* the aqueous half-reaction [Au(OH)2(H2O)2]⁺ + 2 H⁺ + 2 e⁻ ⇌ [Au(H2O)2]⁺ + 2 H2O: r2SCAN-D4/SMD//B3LYP-D4 with no outer waters (remark: the same calculation in ωB97M-V/SMD missed its lab check; the method's mean absolute error on like measurements is 0.26 V) standard reduction potential vs SHE 1.13 V
* Si(111) with hydrogen termination, reaction SiHCl3(g) + H* → SiHCl2* + HCl(g) (exchange with a surface group; the two bonds swap partners) at a surface Si atom, 1.15 nm² surface cell: transition-state theory on HSE06-D3(BJ)//r2SCAN+rVV10 with a ωB97M-V cluster correction (remark: not checked against measurements) log10 of the rate constant of crossing the barrier in s⁻¹ (from the adsorbed state, 800 °C) 1.0
* c-CH$_2$CHCHCHCHCH/Rh(111): rev-vdW-DF2 net Bader charge on the adsorbate -0.09 e, work function change on adsorption (one adsorbate per 1.01 nm²) -1.06 eV, highest harmonic wavenumber of the adsorbate 3031 cm-1
* clean W(110) vs. a-Si$_3$N$_4$ bearing 4.3 NH$_2$/nm² and 4.3 NH/nm², initial uptake of MoCl5 after the inhibitor benzotriazole (100 Pa; a layer with a one-molecule gap in each cell wherever it stays), precursor partial pressure 10 Pa: transition-state theory on optB88-vdW//r2SCAN+rVV10 (no better than guessing on published processes) (remark: r2SCAN+rVV10 missed its lab check on sticking probabilities; first steps on ideal surfaces, not a film's selectivity; one patch of a glass that a learned potential made; the slab has a lower form; this approach missed its lab check on selectivity; uptake on Si3N4 is rough; uptake on W(110) may be too high) log10 of the uptake rate on W(110) over that on Si3N4 (250 °C) 0.0, log10 of the uptake rate on W(110) over that on Si3N4 (400 °C) 0.2, log10 of the uptake rate on W(110) over that on Si3N4 (550 °C) 0.8
* single N-for-O substitution in an amorphous oxide with cation composition In:Ga:Zn = 2:1:3, site: O, original coordination: 2 Zn (1.98, 2.02 Å) + 2 In (2.07, 2.23 Å), Fermi level: CBM, reference states: ½N$_2$ and ½O$_2$: HISS (remark: a learned potential made the glass; not checked against measurements, and a related check on crystals missed; a single hole may be bound too weakly; one site in one model) formation energy (charge 0) 5.21 eV
* Rh(cyclo[CCHCHCHCH])(C2H4)2 adsorbed on Si-terminated MnP-type RhSi(011) (axes b < a < c): rev-vdW-DF2 (remark: this method missed its lab check) formation energy (against Rh(s), CH4(g) and H2(g)) 8.67 eV
* Al(CH$_3$)$_2$Cl$_2$* + Cu* → Al(CH$_3$)Cl$_2$* + Cu(CH$_3$)* on Al-terminated θ-CuAl$_2$(001): harmonic transition-state theory on r2SCAN+rVV10//rev-vdW-DF2 (remark: the same calculation in rev-vdW-DF2 missed its lab check on barriers; the surface itself rearranges) log10 of the forward rate constant in s⁻¹ (200 °C, per site at unit coverages) -0.3, log10 of the forward rate constant in s⁻¹ (300 °C, per site at unit coverages) 2.0, log10 of the forward rate constant in s⁻¹ (400 °C, per site at unit coverages) 3.6, log10 of the backward rate constant in s⁻¹ (300 °C, per site at unit coverages) 2.7
* rutile TiO2 with 1 Gd for Ti and 1 Ta for Ti in 8 formula units, lowest arrangement found, stress-free, space group P1, the ideal rutile cell's axes a ≤ b: r2SCAN+rVV10 (remark: not checked against measurements) lattice constant a 4.697 Å, lattice constant b 4.700 Å, lattice constant c 3.045 Å, volume per formula unit 33.60 Å³, largest deviation of a cell angle from 90° 2.0 degrees